[r²SCAN-D4//ωB97X-D3(BJ)] gaseous SnCl2(OH), name: dichloro(hydroxo)tin (remark: not checked against measurements): ionization energy without geometry relaxation = 9.40 eV, IP_ad = 8.59 eV, EA (vertical) = 2.81 eV, adiabatic electron affinity (EA_a) = 3.67 eV, VDE (anion) = 4.20 eV